DFT results

Calculations on YTaB4 (#55) with r2SCAN yield a width of the hyperbolic range of photon energy of 0.00 eV, a chroma C* of 1, a lightness L* of 73, a redness a* of 0.00, a yellowness b* of 0.7 and a least plasma energy over polarisations of 1.68 eV. Calculations on HfCu (#63) with r2SCAN yield a width of the hyperbolic range of photon energy of 0.00 eV, a chroma C* of 10, a lightness L* of 79, a redness a* of -1, a yellowness b* of 10 and a least plasma energy over polarisations of 3.58 eV. With r2SCAN, we obtain for Sc2Co3Si5 (#15) a width of the hyperbolic range of photon energy of 0.00 eV, a chroma C* of 2, a lightness L* of 74.3, a redness a* of 0.00, a yellowness b* of 2 and a least plasma energy over polarisations of 1.63 eV. With r²SCAN+rVV10, we obtain for Hg3Bi4Sb2 (#2) a width of the hyperbolic range of photon energy of 0.00 eV, a chroma C* of 1, a lightness L* of 89, a redness a* of 0.00, a yellowness b* of 1 and a least plasma energy over polarisations of 2.30 eV. With r2SCAN, we obtain for BiPdS (#198) a width of the hyperbolic range of photon energy of 0.00 eV, a chroma C* of 4, a lightness L* of 74.4, a redness a* of 0.00, a yellowness b* of 4 and a least plasma energy over polarisations of 2.46 eV. Calculations on TbOsGa3 (#221) with r2SCAN yield a width of the hyperbolic range of photon energy of 0.00 eV, a chroma C* of 2, a lightness L* of 76, a redness a* of 0.00, a yellowness b* of -2 and a least plasma energy over polarisations of 3.56 eV. Calculations on Ti2V2C3 (#12) with r2SCAN yield a width of the hyperbolic range of photon energy of 0.00 eV, a chroma C* of 4, a lightness L* of 74, a redness a* of 2, a yellowness b* of 3.4 and a least plasma energy over polarisations of 2.68 eV. With r2SCAN, we obtain for YPt2Sn (#194) a width of the hyperbolic range of photon energy of 0.00 eV, a chroma C* of 13, a lightness L* of 70.9, a redness a* of 8, a yellowness b* of 10 and a least plasma energy over polarisations of 3.13 eV. With r2SCAN, we obtain for Mo3S3Br (#148) a width of the hyperbolic range of photon energy of 0.00 eV, a chroma C* of 3, a lightness L* of 69.2, a redness a* of 2, a yellowness b* of -2 and a least plasma energy over polarisations of 1.44 eV. With r2SCAN, we obtain for SrPd5 (P6/mmm) a width of the hyperbolic range of photon energy of 0.00 eV, a chroma C* of 3, a lightness L* of 82, a redness a* of 1, a yellowness b* of 3 and a least plasma energy over polarisations of 4.36 eV. With r2SCAN, we obtain for Ti3SnC2 MAX phase (P63/mmc) a width of the hyperbolic range of photon energy of 0.00 eV, a chroma C* of 2, a lightness L* of 75, a redness a* of -1, a yellowness b* of 1 and a least plasma energy over polarisations of 3.46 eV. Calculations on Mg4Au2In5 (P2/m) with r2SCAN yield a width of the hyperbolic range of photon energy of 0.00 eV, a chroma C* of 2, a lightness L* of 93, a redness a* of 1, a yellowness b* of 1 and a least plasma energy over polarisations of 5.85 eV. With r²SCAN+rVV10, we obtain for Sc5P3 (#193) a width of the hyperbolic range of photon energy of 0.00 eV, a chroma C* of 8, a lightness L* of 67, a redness a* of 8, a yellowness b* of 2 and a least plasma energy over polarisations of 2.11 eV. With r²SCAN+rVV10, we obtain for Hf2Pt3 (#63) a width of the hyperbolic range of photon energy of 0.00 eV, a chroma C* of 4, a lightness L* of 67, a redness a* of -2, a yellowness b* of -3 and a least plasma energy over polarisations of 3.91 eV. Calculations on Sr2AgIn3 (Cm) with r2SCAN yield a width of the hyperbolic range of photon energy of 0.00 eV, a chroma C* of 5, a lightness L* of 82, a redness a* of -2, a yellowness b* of 5 and a least plasma energy over polarisations of 2.82 eV. Calculations on Ti4Pd15Au (P4/mmm) with r2SCAN yield a width of the hyperbolic range of photon energy of 0.00 eV, a chroma C* of 4, a lightness L* of 85, a redness a* of 1, a yellowness b* of 3 and a least plasma energy over polarisations of 2.03 eV. Calculations on Pt3Se4 (#166) with r²SCAN+D4 yield a width of the hyperbolic range of photon energy of 0.00 eV, a chroma C* of 0.0, a lightness L* of 80, a redness a* of 0.00, a yellowness b* of 0.0 and a least plasma energy over polarisations of 2.41 eV. With r2SCAN, we obtain for Zr5Sn3Se (#193) a width of the hyperbolic range of photon energy of 0.00 eV, a chroma C* of 4, a lightness L* of 73.3, a redness a* of 4, a yellowness b* of 1 and a least plasma energy over polarisations of 1.98 eV. With r2SCAN, we obtain for Zr5Ga4 (#193) a width of the hyperbolic range of photon energy of 0.00 eV, a chroma C* of 7, a lightness L* of 76, a redness a* of 4, a yellowness b* of 6 and a least plasma energy over polarisations of 1.76 eV. Calculations on Rh13Pt3 (Amm2) with r2SCAN yield a width of the hyperbolic range of photon energy of 0.00 eV, a chroma C* of 3, a lightness L* of 92, a redness a* of 0.00, a yellowness b* of 3 and a least plasma energy over polarisations of 7.11 eV. With r2SCAN, we obtain for Pt4Au5 (#139) a width of the hyperbolic range of photon energy of 0.00 eV, a chroma C* of 4, a lightness L* of 84, a redness a* of 0.00, a yellowness b* of 4 and a least plasma energy over polarisations of 6.00 eV. Calculations on Sr2Rh12As7 (P-6) with r2SCAN yield a width of the hyperbolic range of photon energy of 0.00 eV, a chroma C* of 3, a lightness L* of 79, a redness a* of -1, a yellowness b* of 3 and a least plasma energy over polarisations of 1.76 eV. With r2SCAN, we obtain for Ag2Pd14Te9 (I4/m) a width of the hyperbolic range of photon energy of 0.00 eV, a least plasma energy over polarisations of 1.95 eV and a ratio of the second-greatest to the greatest of the three principal plasma energies of 1. With r2SCAN, we obtain for SrInBi (#62) a width of the hyperbolic range of photon energy of 0.00 eV, a chroma C* of 3, a lightness L* of 75, a redness a* of -3, a yellowness b* of -1 and a share of sunlight that a flat surface absorbs of 55 %. Calculations on ordered Hf0.2Ti0.8Se2 (#12) with r²SCAN+D4 yield a width of the hyperbolic range of photon energy of 0.00 eV, a chroma C* of 18, a lightness L* of 67, a redness a* of 12, a yellowness b* of 13 and a share of sunlight that a flat surface absorbs of 59 %. Calculations on Zr3O (#182) with r2SCAN yield a width of the hyperbolic range of photon energy of 0.00 eV, a chroma C* of 3, a lightness L* of 78, a redness a* of -3, a yellowness b* of 0.0 and a least plasma energy over polarisations of 1.86 eV. Calculations on La2Rh2Sn (C2/c) with r2SCAN yield a width of the hyperbolic range of photon energy of 0.00 eV, a chroma C* of 1, a lightness L* of 76, a redness a* of 1, a yellowness b* of 0.0 and a least plasma energy over polarisations of 2.37 eV. With r2SCAN, we obtain for MgZrGa2 (#123) a width of the hyperbolic range of photon energy of 0.00 eV, a chroma C* of 3, a lightness L* of 78, a redness a* of 1, a yellowness b* of -3 and a least plasma energy over polarisations of 5.31 eV. With r2SCAN, we obtain for Hf6Co16Ge7 (#225) a width of the hyperbolic range of photon energy of 0.00 eV, a chroma C* of 2, a lightness L* of 80, a redness a* of 1, a yellowness b* of 2 and a least plasma energy over polarisations of 1.95 eV. Calculations on Ca3IrSi3 (#63) with r2SCAN yield a width of the hyperbolic range of photon energy of 0.03 eV, a chroma C* of 4, a lightness L* of 73, a redness a* of -3, a yellowness b* of 3 and a least plasma energy over polarisations of 1.54 eV. With r2SCAN, we obtain for L10 CoPt (P4/mmm) a width of the hyperbolic range of photon energy of 0.00 eV, a chroma C* of 1, a lightness L* of 84, a redness a* of -1, a yellowness b* of 0.0 and a least plasma energy over polarisations of 6.36 eV. With r2SCAN, we obtain for Au3TiTe4 (#215) a width of the hyperbolic range of photon energy of 0.00 eV, a chroma C* of 16.9, a lightness L* of 68, a redness a* of 6, a yellowness b* of 16 and a least plasma energy over polarisations of 2.56 eV.